Simulation summary

PBE0 predicts that La on Al's site next to a vacancy of Al in α-Al2O3 in R-3c (remark: La_Al–v_Al can rearrange into a lower defect; v_Al can rearrange into a lower defect) has a pair binding energy (La(Al)^0 + V(Al)^-1 ⇌ (La(Al)-V(Al))^-1, energy cost of separating the pair) of 2.01 eV.
PBE0 predicts that S(O)-V(O) in m-HfO2 (remark: S_O–v_O(+8) is lower with its parts further apart; S_O–v_O(+8) has rearranged away from the named sites; S_O–v_O(+8) may not be converged; the host may rearrange around S_O–v_O(+8); the host may rearrange around S_O(+6); S_O(+6) may not be converged; a level of S_O–v_O may be missing) has a pair binding energy (S(O)^+6 + V(O)^+2 ⇌ (S(O)-V(O))^+8, energy cost of separating the pair) of -1.87 eV.